Formula & Symmetry & Case & Theory & Remark & Result \\
\hline
In3Al2N2P3 & R3m & (11-20) surface, 3.8 Å film & rMS-RPBEl & doubtful: it includes the strain energy of another functional's geometry & γ_surf 0.53 J/m² \\
nevskite (BiSe) & P-3m1 & Si substituting for Bi (site 2 of 3), 5.56% Si & r²SCANh & doubtful: a missing or small moment may come from starting with too little spin, or none & net spin magnetic moment per cell 0.000 Bohr magnetons; maximum local spin moment 0.000 Bohr magnetons \\
Al2CaMg2N4 & Cm & O substituting for N (site 3 of 4), 3.12% O doping & hybrid DFT (HSE06) & - & calculated largest eigenvalue gap in the neighborhood of the Fermi level 3.140 eV; calculated E_gap (HOMO-LUMO) 0.000 eV \\
TiVRuSn & F-43m & - & DFT-PBEsol & - & density of electronic states g(E) within roughly 0.2 eV on either side of the Fermi level 0.320 states/eV per atom; mean magnitude of the group velocity on the Fermi surface 2.273 10⁵ m/s; spin polarization near EF -40.58 %; G_Hill 85.54 GPa; Young's modulus E in the Hill approximation 221.6 GPa; elastic stiffness constant C11 265.8 GPa \\
InSn & I41/amd & (110) surface plane, film 5.1 angstroms in thickness & PET-OMat-S (machine-learned potential) & - & γ_surf 0.36 J/m² \\
HfMn3Ta2 & - & (110) surface slab, thickness ~9 Å, Co replacing the outermost Mn atoms & DFT-PBEsol & - & density of electronic states g(E) within roughly 0.2 eV on either side of the Fermi level 0.597 states/eV per atom \\
AuBiIn4Ni6 & P-6m2 & Pb substituting for In (site 2 of 3), sublattice concentration 1/12 & r²SCAN+SOC & doubtful: it includes the strain energy of another functional's geometry & substitution energy E_sub 0.50 eV \\
Co6MgScTi4 & I4/mmm & - & MACE-MPA-0 (machine-learned potential) & - & speed of sound (shear waves, polycrystal) 3.093 km/s; Debye temperature from elastic constants 431.0 K \\
Cs4PdPtTe4 & C2/m & - & hybrid DFT (HSE06) & - & mixing energy relative to Cs2PdTe2 and Cs2PtTe2 in the Immm structure 1.974 meV atom⁻¹ \\
Cd3PbSe2Te2 & Pm & neutral Te on the Pb site, vs. pure elements, 32 atoms/cell & mBEEF & doubtful: it includes the strain energy of another functional's geometry & energy of formation 1.82 eV \\
Cr2Ta & Fd-3m & Mo substituting for Ta, sublattice concentration 1/8 & DFT (r2SCAN) & - & cell length a 6.878 Å; mean dopant–neighbour distance over the 16 closest atoms 2.879 Å; atomic volume change ΔΩ/Ω0 -0.653 % \\
MoNbPt4 & Pmmm & - & DFT-PBEsol & - & density of electronic states g(E) within roughly 0.4 eV on either side of the Fermi level 0.580 states/eV per atom \\
Hf3NiSi3 & C2/m & Fe substituting for Ni, 1 in 6 & hybrid DFT (HSE06) & doubtful: it includes the strain energy of another functional's geometry & substitution energy E_sub 1.90 eV \\
Ca2CuGa4Ni3 & P-4m2 & - & r²SCAN+rVV10 & - & density of electronic states g(E) within roughly 0.4 eV on either side of the Fermi level 0.530 states/eV per atom \\
As4B2In3P & Imm2 & - & DFT (r2SCAN) & - & atomic volume 21.4 Å3/atom \\
AuPSr & P63/mmc & (11-20) surface plane, film 8.6 angstroms in thickness & DFT-PBEsol & - & γ_surf 0.91 J/m² \\